Simulation summary

With PBEsol ΔSCF on r2SCAN+rVV10 geometries, we obtain for a surface Ir atom (bonded to 9 Ir, and to O of the adsorbate; 0.1 Å above the adsorbate-free surface's top heavy atom) beside intact adsorbed MoO2Cl2 on pristine Ir(111) (surface coverage 0.98 nm⁻²) (remark: its lab check passed, but had no case like this; partly dissociated, with a bond stretched by over 18%; at best metastable, as a reacted form is lower) a core-level Ir 4f7/2 binding energy (from the Fermi level, calibrated to one measured line) of 60.77 eV and a core-level Ir 4f7/2 binding-energy shift (relative to the substrate's own line) of -0.04 eV.